Simulation summary

NV⁻ in diamond with cap Si+Si by ΔSCF r2SCAN → zero-phonon line 1.578 eV
VV⁰ defect in cubic SiC with C on three side sites at a strain of (+0.8%, +0.8%, +2%) by PBE → zero-phonon line 1.109 eV, Huang-Rhys factor S 0.964, Stark dipole along z -5.41 D
hBN with C on B(0,-1) B(0,0) N(0,-1) N(0,0) at (+3, +3)% strain by HSE06 → zero-phonon line 2.870 eV, Huang-Rhys factor S 2.10, Stark dipole 0.839 D, triplet above the ground state 2.16 eV